Calculated properties

Task: estimate the rVV10 result for NaLiReI6 (P312) (remark: not the ground state).
Answer: net magnetic moment 0.3 μB per atom